Q: What does HSE06 hybrid DFT give for Ca on W's site in 2H-WSe2 (space group P63/mmc)?
A: The distance from the Ca atom to its nearest neighbour, Se (charge 0) is 2.68 Å, the displacement of the Ca atom from the lattice site (charge 0) is 0.03 Å, the distance from the Ca atom to its nearest neighbour, Se (charge -1) is 2.69 Å and the displacement of the Ca atom from the lattice site (charge -1) is 0.02 Å.

Task: estimate the r2SCAN on HSE06 geometries result for the Si_{Hf}–O_{i} pair in baddeleyite-type hafnium oxide (charge -1, spin 1/2, about C1 symmetry, nucleus: Si with 4 O at 1.63 to 1.66 Å, part of the defect, 3.09 Å from the atom with the most spin) (remark: this charge is never the stable one).
Answer: net spin on the atom (in its Voronoi cell) 0.011 electrons

Q: What does HSE06 hybrid DFT give for Cu migration by the interstitial mechanism in C (space group Fd-3m) (path: the lowest for long-range travel, charge 0)?
A: The migration barrier is 0.05 eV.

Q: What does r2SCAN meta-GGA give for a Ru_{i} center in ceria (CeO2)?
A: The distance from the Ru atom to its nearest neighbour, O (charge +4) is 2.14 Å, the distance from the Ru atom to its nearest neighbour, O (charge +3) is 2.12 Å and the distance from the Ru atom to its nearest neighbour, O (charge +2) is 2.11 Å.

Task: estimate the r2SCAN meta-GGA result for a Ga atom (bonded to 4 O; to 5 O without the defect; 1.98 Å from the defect) at an O vacancy (charge +2; the missing O was bonded to 1 In, 1 Ga and 2 Zn; nearest metals Ga at 2.0 Å, Zn at 2.1 Å, Zn at 2.6 Å, In at 2.7 Å and Zn at 3.2 Å) in non-crystalline In–Ga–Zn oxide with [In]:[Ga]:[Zn] = 1:1:4 (remark: such values missed their lab check; a learned potential made the glass; includes a lasting rearrangement of the glass).
Answer: quadrupole coupling C_Q of ⁷¹Ga 18.9 MHz and field-gradient asymmetry η 0.67

Q: What does r2SCAN+rVV10//rev-vdW-DF2 give for the decomposition of adsorbed Si(CH3)2(OC(CH3)(CHC(CH3)(O))) to adsorbed Si(CH3)(OC(CH3)(CHC(CH3)(O))) and adsorbed CH3 on Co(0001) (remark: the same calculation in rev-vdW-DF2 missed its lab check; its magnetic state may differ from rev-vdW-DF2's)?
A: The activation barrier from the adsorbed reactant is 0.79 eV.

Q: What does transition-state theory on rev-vdW-DF2//r2SCAN+rVV10 give for the reaction O-[C3H9Si]* + MoO2Cl2 → O-MoOCl2(O[C3H9Si])* at a full inhibitor layer of (diethylamino)trimethylsilane (bound by SiMe3(NEt2) + H* → SiC3H9* + C4H11N; 2.7 per nm²) on amorphous Al2O3 with 7.2 OH per nm² (1.11 nm² cell, gas at 10 Pa) (remark: not checked against measurements; one patch of a glass that a learned potential made; the product can fall back, so it assumes a further step that takes 1 s; the slab has a lower form; with estimated vibrations)?
A: The log10 of the net rate per site in s⁻¹, ignoring competing reactions (250 °C) is -11.0, the log10 of the net rate per site in s⁻¹, ignoring competing reactions (400 °C) is -11.7 and the log10 of the net rate per site in s⁻¹, ignoring competing reactions (550 °C) is -12.2.

Task: estimate the r2SCAN with a full core hole result for an O atom (of a hydroxyl; neighbours Ga at 1.93 Å (which has 4 O), Ga at 2.05 Å (5 O), In at 2.57 Å (5 O); H at 0.982 Å; 0.98 Å from the defect) at interstitial H (charge +1; as a hydroxyl; nearest metals Ga at 2.3 Å, Ga at 2.5 Å, In at 3.2 Å, Ga at 3.4 Å and In at 3.5 Å) in amorphous InGaZnO4 (cooled at 270 K/ps) (remark: such values missed their lab check; a learned potential made the glass; includes a lasting rearrangement of the glass).
Answer: shift of the onset of the O K-edge absorption (relative to the same atom without the defect) 1.69 eV and shift of the centroid of the O K-edge absorption (relative to the same atom without the defect) 0.78 eV

Q: What does DFT-LDA give for the tetragonal (P42/nmc) phase of Hf0.5Zr0.5O2 doped with Ga on 6.25% of cation sites, with 1.56% of the O sites vacant for charge compensation (epitaxially strained to the (111) plane of the polar phase at -3% biaxial strain, in its own lowest-energy orientation, single Hf15Zr15Ga2O63 SQS) (remark: not checked against measurements; the tetragonal cell is distorted, and is tetragonal only on average)?
A: The shortest edge of the pseudocubic cell is 5.026 Å, the middle edge of the pseudocubic cell is 5.039 Å and the longest edge of the pseudocubic cell is 5.183 Å.

Task: estimate the transition-state theory on HSE06-D3(BJ)//r2SCAN+rVV10 result for tetrakis(dimethylamido)molybdenum adsorbed on a full inhibitor layer of acetylacetone (enol) (bound by Hacac + NH2* → C5H7O2* + NH3; 3.4 per nm²), less one molecule per cell, on amorphous Si3N4 with 4.3×10¹⁴ cm⁻² NH2 and 4.3×10¹⁴ cm⁻² NH (supercell area 1.16 nm², p_gas = 10 Pa) (remark: not checked against measurements; one patch of a glass that a learned potential made; the slab has a lower form; with estimated vibrations).
Answer: log10 of the equilibrium fractional coverage by the intact molecule, ignoring reactions (250 °C) -10.6

Q: What does a collision-limit estimate on r2SCAN-D4//PBE0-D3(BJ) give for the gas-phase reaction [GaMe]2 → 2 GaMe (remark: not checked against measurements)?
A: The log10 of an upper bound on the high-pressure rate constant in s⁻¹ (200 °C) is 10.5, the log10 of an upper bound on the high-pressure rate constant in s⁻¹ (300 °C) is 11.5 and the log10 of an upper bound on the high-pressure rate constant in s⁻¹ (400 °C) is 12.2.

Q: What does DFT (PBEsol) give for intermetallic Zr2Ga3 (space group Fdd2) (relaxed using the r2SCAN functional, c the shortest axis and b the longest)?
A: The ballistic conductance per area (across the (001) plane) is 0.486 ×10¹⁵ S/m², the ballistic conductance per area (across the (100) plane) is 0.337 ×10¹⁵ S/m², the ballistic conductance per area (across the (010) plane) is 0.308 ×10¹⁵ S/m², the ballistic conductance per area (across the (110) plane) is 0.335 ×10¹⁵ S/m², the ballistic conductance per area (across the (101) plane) is 0.450 ×10¹⁵ S/m² and the ballistic conductance per area (across the (011) plane) is 0.465 ×10¹⁵ S/m².